1. SiO$_{2}$ (P3$_{1}$21, #152), α-quartz structure, in shear on (11-20) along [0001], other stresses relaxed: r²SCAN (remark: the indices depend on the axes' setting, which may be turned 180° about c from the usual one) bond distance r_Si–O (bond with the largest elongation, shear strain 0%) 1.613 Å, bond distance r_Si–O (bond with the largest elongation, shear strain 1.4%) 1.614 Å, bond distance r_Si–O (bond with the largest elongation, shear strain 3.5%) 1.617 Å, bond distance r_Si–O (bond with the largest elongation, shear strain 7%) 1.622 Å, bond distance r_Si–O (bond with the largest elongation, shear strain 8.8%) 1.624 Å, bond distance r_Si–O (bond with the largest elongation, shear strain 9.6%) 1.625 Å
2. bare (001) surface of monoclinic HfO$_{2}$, surface O atom (bonded to H and 2 Hf; 0.1 Å above the adsorbate-free surface's top heavy atom) beside reacted EtSH (split into C2H5S (on Hf) and H (on O)), coverage 0.95 per nm²: PBEsol ΔSCF on r2SCAN+rVV10 geometries (remark: its lab check passed, but had no case like this; the surface is metastable, as it has a lower form; other products may be lower) O 1s core-level binding energy (CLBE, from the surface's pre-adsorption vacuum level, aligned to one measured peak) 537.71 eV, O 1s relative binding energy (substrate line set to zero) 1.53 eV
3. cleavage of the Si–N bond of the silicon nitride cluster model Si(NHSiH$_{3}$)$_{2}$(OH)-NHSiH$_{3}$ by HCl in aqueous solution, 3 further explicit waters, etchant at 1 mol/L, its parts already together, associative path: ωB97M-V/SMD//B3LYP-D4 (remark: this method missed its lab check) Gibbs free energy of association of the separated reactants into the reactant complex at 25 °C 3.6 kJ mol⁻¹, activation free energy from the separated reactants to the first transition state (Si–Cl bond formation) at 25 °C 37.7 kJ mol⁻¹, free energy of the adduct intermediate relative to the isolated reactants at 25 °C 32.9 kJ mol⁻¹, ΔG(isolated reactants → transition state 2) for cleavage of the Si–N bond at 25 °C 42.3 kJ mol⁻¹, Gibbs free energy of the product complex relative to the separated reactants at 25 °C 15.6 kJ mol⁻¹
4. the gas-phase protolysis RhH(CO)4 + HI → RhI(CO)4 + H2: transition-state theory with Eckart tunneling on CCSD(T)//ωB97X-D3(BJ) (remark: the same calculation in ωB97M-V missed its lab check on rates; its basis overbinds saddles with such heavy atoms, so the barrier is probably too low) common logarithm of the high-pressure limiting rate coefficient in cm³ molecule⁻¹ s⁻¹ at 100 °C -29.4, common logarithm of the high-pressure limiting rate coefficient in cm³ molecule⁻¹ s⁻¹ at 200 °C -25.8, common logarithm of the high-pressure limiting rate coefficient in cm³ molecule⁻¹ s⁻¹ at 300 °C -23.5, common logarithm of the high-pressure limiting rate coefficient in cm³ molecule⁻¹ s⁻¹ at 400 °C -21.8
5. bare NiSi(010), in the setting Pnma, whose b is the shortest axis, C atom (bonded to 2 C and F; one of 2 alike) of intact adsorbed hexafluorobutadiene, coverage 0.89 per nm²: r2SCAN ΔSCF on r2SCAN+rVV10 geometries (remark: its lab check passed, but had no case like this; the thin slab distorts; the surface is metastable, as it has a lower form; at best metastable, as a reacted form is lower) C 1s BE (vs. E$_{F}$, one-point calibration to experiment) 286.50 eV
6. amorphous Si2N2O with 1.7 NH2, 3.4 OH and 3.4 NH per nm², reaction O-H* + HfCp(NMe2)3 → O-Hf(C5H5)(NMe2)2* + HNMe2 (HfCp(NMe2)3 = (cyclopentadienyl)tris(dimethylamido)hafnium), 1.18 nm² cell: rev-vdW-DF2//r2SCAN+rVV10 (remark: r2SCAN+rVV10 missed its lab check on barriers; its edge-sharing tetrahedra may be unusually reactive; one patch of a glass that a learned potential made; the slab has a lower form) activation barrier from the adsorbed state 0.08 eV, transition-state energy relative to the separated reactants -0.79 eV
7. SiI4 adsorbed on Si-terminated NbSi2(10-12): r2SCAN+rVV10//rev-vdW-DF2 (remark: the same calculation in rev-vdW-DF2 missed its lab check; some starts fell apart, so it may be short-lived) surface binding energy of the adsorbate, E$_{b}$ (negative if bound) -0.85 eV, reaction energy to form it from the gases HI, SiH$_{4}$ and H$_{2}$ -3.61 eV
8. a-InGaZnO$_{4}$, Ga atom (bonded to 5 O; 3.48 Å from the defect) at an O vacancy holding one H (charge +1; as H on metal; the missing O was bonded to 1 In, 2 Ga and 1 Zn; nearest metals Ga at 1.9 Å, Zn at 2.1 Å, In at 2.3 Å, Ga at 2.5 Å and Ga at 2.9 Å): r²SCAN (remark: not checked against measurements; a learned potential made the glass; without the cell's charged background, about 0.2 eV higher per unit of positive charge; with the core hole its sign may differ) Ga 1s BE shift (initial state only) vs. mean Ga BE of the defect-free film 0.11 eV, Ga 1s binding energy shift in the initial-state approximation, relative to the same atom without the defect 0.05 eV